DFT results

HSE06 gives (Zn, Zr)-codoped w-GaN with Zn on 25% and Zr on 25% of cation sites (zero stress, single Ga₂₄Zn₁₂Zr₁₂N₄₈ SQS, monodomain state) (remark: the same calculation in r2SCAN+rVV10 missed its lab check) a piezoelectric constant d33 of 21.6 pm/V, a piezoelectric constant d31 of -7.6 pm/V, a piezoelectric constant d15 of -3.3 pm/V and a piezoelectric constant d33,f of a clamped film (along c) of 12.98 pm/V.